First-principles data

* a 4-atom Mg cluster on Si(100)-(2×1), with one H on each dimer atom, lowest form found, unreacted with the surface: r2SCAN+rVV10 (remark: this method missed its lab check; the intact adatom is only metastable; rests on an intact structure that is metastable against reacting with the surface) E$_b$ = [n E$_{adatom}$/slab − E$_{cluster}$/slab − (n − 1) E$_{slab}$]/n 0.33 eV, dissociation energy for loss of one atom as an isolated adatom 0.59 eV
* cluster of 5 indium atoms on a silanized, (101)-oriented α-cristobalite SiO$_2$ substrate with 2.4 trimethylsilyloxy and 2.4 OH groups per square nanometre, putative global minimum, unreacted with the surface: r2SCAN+rVV10 (remark: this method missed its lab check; an atom lies within the surface; may include a change of the surface itself; includes the cost of raising sunken adatoms to the surface; rests on an intact structure that is metastable against reacting with the surface) E$_b$ = [n E$_{adatom}$/slab − E$_{cluster}$/slab − (n − 1) E$_{slab}$]/n 0.91 eV, dissociation energy for loss of one atom as an isolated adatom 1.43 eV
* 6-atom Zn cluster on θ-TaN(0001) terminated by one monolayer of NH in the next N positions, putative global minimum, unreacted with the surface: DFT-PBEsol (remark: the same calculation in r2SCAN+rVV10 missed its lab check; an idealized termination) E$_b$ = [n E$_{adatom}$/slab − E$_{cluster}$/slab − (n − 1) E$_{slab}$]/n 0.56 eV, energy per metal atom referenced to the bulk phase of the metal 0.90 eV, average binding energy per atom of the supported cluster, free-atom reference (positive = bound) 0.68 eV